[r2SCAN meta-GGA] orthorhombic ScIn2S4 (No. 74): Fermi-level density of states = 0.40 per eV per atom
[r2SCAN meta-GGA] hexagonal MgIrGe (No. 189): Fermi-level density of states = 0.27 per eV per atom
[r2SCAN meta-GGA] orthorhombic Ti3TaRh4 (No. 51): Fermi-level density of states = 0.81 per eV per atom
[r2SCAN+rVV10] orthorhombic Ba2BiAs2 (No. 71): Fermi-level density of states = 0.36 per eV per atom
[r2SCAN meta-GGA] tetragonal CaGaSn2 (No. 139): Fermi-level density of states = 0.43 per eV per atom
[r2SCAN+rVV10] hexagonal Y3Sc3RuBi2 (No. 189): Fermi-level density of states = 0.78 per eV per atom
[r2SCAN meta-GGA] rhombohedral Zr5In2C3 (No. 166): Fermi-level density of states = 0.24 per eV per atom
[r2SCAN meta-GGA] monoclinic Cr2Ni3Rh4 (No. 12): Fermi-level density of states = 0.89 per eV per atom
[r2SCAN meta-GGA] tetragonal VFe2Rh (No. 123): Fermi-level density of states = 0.73 per eV per atom
[r2SCAN meta-GGA] orthorhombic LaMn2GeC (No. 63): Fermi-level density of states = 0.47 per eV per atom
[r2SCAN meta-GGA] LaMnNiP2 (I-4m2): Fermi-level density of states = 0.33 per eV per atom
[r2SCAN meta-GGA] cubic Mn22CoC6 (No. 225): Fermi-level density of states = 0.52 per eV per atom
[r2SCAN meta-GGA] A15 V3Au (No. 223): Fermi-level density of states = 1.23 per eV per atom
[r2SCAN meta-GGA] monoclinic LaMg3Zn2 (No. 12): Fermi-level density of states = 0.62 per eV per atom
[r2SCAN meta-GGA] rhombohedral BaBiO3 (No. 148): Fermi-level density of states = 0.048 per eV per atom
[r2SCAN meta-GGA] rhombohedral BaAg6In12 (No. 166): Fermi-level density of states = 0.37 per eV per atom
[r2SCAN meta-GGA] tetragonal TiNi5Ga2 (No. 139): Fermi-level density of states = 0.28 per eV per atom
[r2SCAN meta-GGA] trigonal Cu2Zn3 (No. 164): Fermi-level density of states = 0.34 per eV per atom
[r2SCAN meta-GGA] tetragonal Mg2Co2Ge (No. 127): Fermi-level density of states = 0.80 per eV per atom
[r2SCAN meta-GGA] infinite-layer SrCuO2: Fermi-level density of states = 0.051 per eV per atom
[r2SCAN meta-GGA] orthorhombic Hf2Ni2Cu (No. 71): Fermi-level density of states = 0.67 per eV per atom
[r2SCAN meta-GGA] rhombohedral YNi2RhGa4 (No. 166): Fermi-level density of states = 0.41 per eV per atom
[r2SCAN meta-GGA] orthorhombic AlZr6N4 (No. 63): Fermi-level density of states = 0.37 per eV per atom
[r2SCAN meta-GGA] orthorhombic La5AuIn2 (No. 55): Fermi-level density of states = 1.09 per eV per atom